HfZrV2H8 (R-3m, rhombohedral) by PBE (remark: doubtful: the cell and its end members may not have kept one structure) -> ZrVH4–HfVH4 mixing energy (R-3m endmembers as reference) 0.060 meV per atom